| Compound | Case | Functional | Remark | Overall energy of reaction per atom etched [eV] |
|---|---|---|---|---|
| fluorinated (111) facet of bixbyite Y$_{2}$O$_{3}$ carrying 3.1 F per square nanometre | reaction Y* + 3 F* + 3 SiI4(g) → Y vacancy + YI3(g) + 3 SiFI3(g) at a top Y atom (originally bonded to 3 O and 3 F), 1.94 nm² surface cell | r2SCAN+rVV10 | this method missed its lab check on which materials etch | 7.28 |